PBE0-D3(BJ) on r2SCAN+rVV10 geometries gives the reaction Si-Si + NH3 → Si-NH2 + H-Si of one molecule with one Si-Si bond in a-SiOₓ (x = 1.5, Si44O66 model) (at one 2.34 Å bond picked as typical, with the attacked Si bonded to 2 O and 2 Si, and the leaving Si to 4 Si at angles of 96°, 97° and 104° to the bond) (remark: the same calculation in r2SCAN+rVV10 missed its lab check on reaction energies; the glass is a bond-switching model) a reaction energy (from the free gas and the empty glass, negative if favourable) of 0.63 eV.
r2SCAN-D4//ωB97X-D3(BJ) predicts that the gas-phase dissociative ionization e⁻ + SnMe(NH2)3 → Sn(NH2)3 + CH3⁺ + 2 e⁻ (remark: not checked against measurements) has a thermochemical threshold energy at 0 K of 12.56 eV.